Calculated properties

Task: estimate the ωB97M-V//ωB97X-D3(BJ) result for the gas-phase dissociation Si(vinyl)Cl⁺ → SiCl + C2H3⁺ (remark: not checked against measurements).
Answer: D(0 K) 3.57 eV

Q: What does ωB97M-V//ωB97X-D3(BJ) give for the reaction InF(NH$_2$)$_2$⁺(g) → InF(NH$_2$)⁺(g) + NH$_2$(g) (remark: not checked against measurements)?
A: The D(0 K) is 1.68 eV.

Q: What does ωB97M-V//ωB97X-D3(BJ) give for the gas-phase dissociation Hthd⁺ → (CH3)3CC(OH)CHCO⁺ + tBu (parent molecule: 2,2,6,6-tetramethyl-3,5-heptanedione (enol)) (remark: not checked against measurements)?
A: The D(0 K) is 1.22 eV.

Task: estimate the ωB97M-V//ωB97X-D3(BJ) result for the reaction MoHCl$_2$⁺(g) → MoCl$_2$⁺(g) + H(g) (remark: not checked against measurements).
Answer: D(0 K) 2.32 eV

Q: What does ωB97M-V//ωB97X-D3(BJ) give for the gas-phase dissociation n-C3F7OCF=CF2⁻ → CF3CFCF2OCFCF2 + F⁻ (parent molecule: perfluoro(propyl vinyl ether)) (remark: not checked against measurements)?
A: The D(0 K) is 2.09 eV.

Q: What does ωB97M-V//ωB97X-D3(BJ) give for loss of F⁺ from gas-phase AlH$_2$F⁺ leaving neutral AlH$_2$ (remark: not checked against measurements)?
A: The D(0 K) is 13.23 eV.

Task: estimate the ωB97M-V//ωB97X-D3(BJ) result for the gas-phase dissociation [(CuF)2]⁻ → CuF⁻ + CuF (remark: not checked against measurements).
Answer: D(0 K) 2.67 eV

Q: What does ωB97M-V//ωB97X-D3(BJ) give for the gas-phase dissociation InMe2(NMe2)⁺ → InMe(NMe2) + CH3⁺ (remark: not checked against measurements)?
A: The D(0 K) is 5.57 eV.

Task: estimate the ωB97M-V//ωB97X-D3(BJ) result for the CFBrCF⁻ + F dissociation channel of isolated C$_2$F$_3$Br⁻ (parent molecule: bromotrifluoroethylene) (remark: not checked against measurements).
Answer: D(0 K) 3.46 eV

Q: What does ωB97M-V//ωB97X-D3(BJ) give for the breakup of the free negative ion SbBr$_3$⁻ into SbBr$_2$ and Br⁻ fragments (remark: not checked against measurements)?
A: The D(0 K) is 1.45 eV.

Q: What does ωB97M-V//ωB97X-D3(BJ) give for the gas-phase dissociation SiF3(O2CH)⁻ → SiF2(O2CH)⁻ (rearranged) + F (remark: not checked against measurements)?
A: The D(0 K) is 4.62 eV.

Q: What does ωB97M-V//ωB97X-D3(BJ) give for the splitting of TeH(CF$_3$)⁺ in vacuum into neutral TeH and the CF$_3$ cation (remark: not checked against measurements)?
A: The D(0 K) is 1.88 eV.

Task: estimate the ωB97M-V//ωB97X-D3(BJ) result for the dissociation of gaseous SO$_2$(OH)⁻ into SO$_2$ and OH⁻ (remark: not checked against measurements).
Answer: D(0 K) 2.70 eV

Task: estimate the ωB97M-V//ωB97X-D3(BJ) result for the gas-phase dissociation SiF2(NH2)⁺ → SiF(NH2) + F⁺ (remark: not checked against measurements).
Answer: D(0 K) 14.34 eV

Q: What does ωB97M-V//ωB97X-D3(BJ) give for the gas-phase dissociation SiMe3(SMe)⁺ → SiMe3 + SMe⁺ (remark: not checked against measurements)?
A: The D(0 K) is 4.78 eV.

Q: What does ωB97M-V//ωB97X-D3(BJ) give for loss of O⁺ from gas-phase SO$_2$Br$_2$⁺ leaving neutral SOBr$_2$ (remark: not checked against measurements)?
A: The D(0 K) is 6.72 eV.